## SnCd3Se2Te2 in #99, +1.6% strain applied along the [110] axis
rev-vdW-DF2 results
average DOS within approximately ±0.2 eV of the Fermi level: 0.263 states/eV per atom
strain energy: 1.479 meV atom⁻¹
applied uniaxial stress (σ > 0 for tension): 1.238 GPa